Computed values

Within r2SCAN+rVV10, the clean TiN(100) surface with an adsorbed Zn_6 cluster (most stable three-dimensional or standing geometry) is found to have a shortest Zn-Zn distance within the cluster of 2.43 Å, a shortest distance to a surface N atom of 2.10 Å, a net Bader charge on the cluster of -0.34 e, a net Hirshfeld spin moment on the cluster of 0.0 μB and an adhesion energy against the free cluster frozen in this shape (positive if bound) of 4.26 eV.
Within r2SCAN+rVV10, a supported Zn_5 cluster on a single layer of WS2 (lowest-energy flat-lying configuration) is found to have a shortest Zn-Zn distance within the cluster of 2.54 Å, a shortest distance to a surface S atom of 2.98 Å, a net Bader charge on the cluster of 0.48 e, a net Hirshfeld spin moment on the cluster of 0.0 μB and an adhesion energy against the free cluster frozen in this shape (positive if bound) of 1.53 eV.